Calculated properties

The B$_{Ge}$-Sn$_{Ge}$ complex in Ge (C3v-symmetric defect of charge -1, computed at the measured unit-cell dimensions) was studied in r2SCAN, where its mean distance from B to 3 Ge neighbours (for the defect's B, 64-site cell, one k-point) equals 2.127 Å and its net spin moment equals 0 μB.